Simulation summary

## underdense amorphous InGaZnO4 of density 5.53 g/cm³, O atom (bonded to 2 In, 1 Ga and 1 Zn; 2.66 Å from the defect) at interstitial H (charge -1; as H on metal; nearest metals Ga at 1.6 Å, In at 2.5 Å, In at 2.5 Å, Zn at 2.6 Å and Ga at 2.6 Å)
LAK on r2SCAN geometries results
remark: such values missed their lab check; a learned potential made the glass; usually not the lowest form at this charge
C_Q (e²qQ/h) of ¹⁷O: -1.67 MHz